Simulation summary

IrSb$_2$ in P2$_1$/c, No. 14, (001) surface, 6.1 Å thick film | N12-SX (remark: doubtful) | vacuum work function 3.98 eV
ordered Ba$_{0.5}$Sr$_{0.5}$, (10-10) film, with a thickness of about 11 Å | HSEsol | vacuum work function 2.45 eV
CrCo$_3$ in I4/mmm, No. 139, (100) surface, 3.5 Å thick film | HSE03 | vacuum work function 4.15 eV
Au6AgIn2, (100) film, about 9 Å thick | HSEsol | vacuum work function 4.50 eV
YPt$_2$In in P2$_1$/m, No. 11, (010) surface, 4.4 Å thick film | DFT (PBEsol) | vacuum work function 3.90 eV
Co$_3$Ni in Pm-3m, No. 221, (111) surface, 10.0 Å thick film | DFT (r2SCAN) | vacuum work function 4.96 eV
AgCu7 in P4/mmm, (110) surface, 9.2 Å film | BEEF-vdW | vacuum work function 4.57 eV
Ta$_6$Ni$_7$ in R-3m, No. 166, (10-11) surface, 4.1 Å thick film | hybrid DFT (HSE06) | vacuum work function 4.13 eV
Hf$_2$Nb$_3$TiC$_6$ in C2/m, No. 12, (100) surface, 14.3 Å thick film | vdW-DF-C09 | vacuum work function 3.41 eV
ordered WSe$_{0.5}$Te$_{1.5}$, sheet | N12 (remark: doubtful) | vacuum work function 4.01 eV
BaCd in Pm-3m, No. 221, (110) surface, 14.7 Å thick film | TASK | vacuum work function 1.80 eV
Ta$_4$WRu, (110) film, approximately 9 Å thick, with Co on the outermost Ru sites | HSE12s | vacuum work function 4.56 eV